Compound & Case & Method & Remark & Result \\
\hline
Fe in place of Ga or In at the interface of In0.25Ga0.75N on GaN(0001) & 2.85×10¹⁴ per cm² & DFT-r2SCAN & a nearly equal site gives another shift & interfacial segregation energy relative to bulk GaN -0.07 eV; interfacial segregation energy relative to bulk In$_{0.25}$Ga$_{0.75}$N 0.02 eV; partitioning energy (bulk In$_{0.25}$Ga$_{0.75}$N minus bulk GaN) -0.09 eV; band offset shift (In$_{0.25}$Ga$_{0.75}$N − GaN) -0.02 eV \\
TiN(001) contact to Si(001) with phosphorus substituted for silicon at the interface & at a coverage of 1.35 × 10¹⁴ atoms cm⁻² & DFT-HSE06 & the reference site may not be converged; an idealized interface; the same calculation in r2SCAN failed its lab check & energy of segregation from the silicon interior to the interface -1.54 eV \\
As_Si at the TiSi(001)/Si(111) interface & at a coverage of 1.95 × 10¹⁴ atoms cm⁻² & DFT-r2SCAN & the contact is strongly strained; an idealized interface; this method failed its lab check & energy of segregation from the silicon interior to the interface -1.10 eV; interfacial segregation energy relative to bulk TiSi -0.71 eV; transfer energy from bulk Si to bulk TiSi -0.39 eV \\
In_Si at the Ti$_5$Si$_3$(10$\bar{1}$1)/Si(001) interface & at a coverage of 0.56 × 10¹⁴ atoms cm⁻² & DFT-r2SCAN & another sort of site lies lower; the contact is strongly strained; an idealized interface; this method failed its lab check & energy of segregation from the silicon interior to the interface -1.37 eV; interfacial segregation energy relative to bulk Ti$_5$Si$_3$ -2.42 eV \\
interstitial chlorine atom at the interface of In$_{0.5}$Al$_{0.5}$As grown on (001)-oriented In$_{0.5}$Ga$_{0.5}$As & at a coverage of 1.44 × 10¹⁴ atoms cm⁻² & DFT-r2SCAN & - & interfacial segregation energy relative to bulk In$_{0.5}$Ga$_{0.5}$As -0.18 eV; interfacial segregation energy relative to bulk In$_{0.5}$Al$_{0.5}$As -0.06 eV; partitioning energy (bulk In$_{0.5}$Al$_{0.5}$As minus bulk In$_{0.5}$Ga$_{0.5}$As) -0.12 eV; band offset shift (In$_{0.5}$Al$_{0.5}$As − In$_{0.5}$Ga$_{0.5}$As) -0.04 eV \\
F interstitial at the TiSi(111)/Si(001) interface & at a coverage of 0.56 × 10¹⁴ atoms cm⁻² & DFT-r2SCAN & another sort of site lies lower; a nearly equal site gives another shift; an idealized interface; this method failed its lab check & energy of segregation from the silicon interior to the interface -1.96 eV; interfacial segregation energy relative to bulk TiSi -2.68 eV; n-type SBH modulation by the interfacial dopant, relative to the undoped contact -0.03 eV \\
antimony substituted for germanium or silicon at the interface of Si$_{0.5}$Ge$_{0.5}$ grown on Si(111) & at a coverage of 1.95 × 10¹⁴ atoms cm⁻² & DFT-HSE06 & the alloy is an ordered stand-in & energy of segregation from the silicon interior to the interface 0.01 eV; interfacial segregation energy relative to bulk Si$_{0.5}$Ge$_{0.5}$ -0.06 eV; transfer energy from bulk Si to bulk Si$_{0.5}$Ge$_{0.5}$ 0.08 eV \\
Mg in place of Ga at the interface of Pd(001) on GaN(0001) & 1.42×10¹⁴ per cm² & DFT-r2SCAN & the reference site may not be converged; a lone dopant may differ; an idealized interface; this method failed its lab check on Si and Ge & interfacial segregation energy relative to bulk GaN -0.89 eV \\
beryllium substituted for germanium or silicon at the interface of Si$_{0.75}$Ge$_{0.25}$ grown on Si(110) & at a coverage of 1.19 × 10¹⁴ atoms cm⁻² & DFT-HSE06 & the alloy is an ordered stand-in & energy of segregation from the silicon interior to the interface -0.31 eV; interfacial segregation energy relative to bulk Si$_{0.75}$Ge$_{0.25}$ 0.04 eV; transfer energy from bulk Si to bulk Si$_{0.75}$Ge$_{0.25}$ -0.35 eV \\
Ti-site La at the interface of TiSi$_2$(111) (C54 structure) with silicon (001) & at a coverage of 1.12 × 10¹⁴ atoms cm⁻² & DFT-HSE06 & a lone dopant may differ; an idealized interface; the same calculation in r2SCAN failed its lab check & segregation energy from bulk C54-TiSi$_2$ -4.63 eV; n-type SBH modulation by the interfacial dopant, relative to the undoped contact -0.10 eV \\
Te in place of N at the interface of Pt(311) on GaN(10-10) & 0.67×10¹⁴ per cm² & DFT-r2SCAN & the reference site may not be converged; an idealized interface; this method failed its lab check on Si and Ge & interfacial segregation energy relative to bulk GaN -4.10 eV \\
interstitial copper atom at the interface of AlAs grown on (001)-oriented GaAs & at a coverage of 1.56 × 10¹⁴ atoms cm⁻² & DFT-HSE06 & - & interfacial segregation energy relative to bulk GaAs -0.15 eV; interfacial segregation energy relative to bulk AlAs 0.01 eV; partitioning energy (bulk AlAs minus bulk GaAs) -0.16 eV \\